DFT results

Calculations on Pb2AlTaO6 (No. 123) with PBEsol yield a calculated band gap E_g of 1.42 eV.
Calculations on ordered HfGa0.75Al0.25 (No. 25) with MS-B86bl yield a N(E) within ~0.2 eV of E_F of 0.547 states/eV per atom.